Formula; Symmetry; Method; Energy of formation [eV/atom]; observed
hexagonal B6 Sc2 Ta1; P6/mmm; DFT (r2SCAN); -0.9; -
PtSe4; P21/c; r2SCAN+rVV10; -0.2; -
cubic Mg3 Sb2; P213; r2SCAN+rVV10; -0.4; Mg3 Sb2 (P-3m1): formation enthalpy = -68.1 kcal/mol
trigonal Ge8 Sr1; P-3m1; hybrid DFT (HSE06); -0.1; -
monoclinic La1 Lu3 Te6; C2/m; hybrid DFT (HSE06); -1.6; -
trigonal Al1 Bi2 Te3; P-3m1; r2SCAN+D4; -0.3; -
triclinic Cl4 Ga3 Hf4 N4; P-1; r2SCAN+rVV10; -1.7; -
orthorhombic Be4 Si4 Ti3; Immm; DFT (r2SCAN); -0.4; -
trigonal Ag1 S2 Sc1; P-3m1; r2SCAN+rVV10; -1.4; -
monoclinic Bi1 Ga1 Ge3 Hf4 O20 Sr3; C2; DFT (r2SCAN); -2.9; -
trigonal Be1 Ca1 O2; P3121; DFT (r2SCAN); -3.1; -
orthorhombic Ru2 Ta1; Pnma; DFT (r2SCAN); -0.3; -
rhombohedral Ni1 Te3 Ti1; R-3; DFT (r2SCAN); -0.5; -
InVO4; Cmcm; r2SCAN+rVV10; -2.3; -
Cd4SeS3; I-42m; DFT (r2SCAN); -0.8; -
Sm3Pd4As4; Immm; DFT (r2SCAN); -1.2; -
CuAl4As3TeSe; Imm2; DFT (r2SCAN); -0.6; -
In3Se4; C2/m; optB88-vdW; -0.5; -
Ti2InP; P-6m2; DFT (r2SCAN); -0.7; -
rhombohedral Fe1 O24 Rh15; R3; r2SCAN+U; -1.0; -
HoV6Sn6; P6/mmm; DFT (r2SCAN); -0.3; -
Nb6C5H; C2/m; DFT (r2SCAN); -0.6; -
RbLi2I2Br; Pmn21; r2SCAN+rVV10; -1.6; -
Sc6PdTe2; Pnma; DFT (r2SCAN); -0.8; -
Sc2OSe2; C2/m; r2SCAN+rVV10; -2.6; -
tetragonal Cd1 Mg14 O16 Zn1; P4/mmm; hybrid DFT (HSE06); -2.6; -
trigonal Al2 B2 Ge1 O12 Sr2 Ti1; P-3; DFT (r2SCAN); -3.0; -
AlN; P63mc; DFT (r2SCAN); -1.1; AlN (hexagonal, P63mc): formation enthalpy = -318 kJ/mol (298 K)
La3Sb2S; P-3m1; r2SCAN+rVV10; -1.8; -
scheelite-type NaBiW2O8; I-4; DFT (r2SCAN); -2.2; -
orthorhombic Bi1 Sb1 Th1; Pnma; r2SCAN+rVV10; -0.8; -
monoclinic Ag1 Cs1 In3 Rb1 Te6; C2/c; DFT (r2SCAN); -0.7; -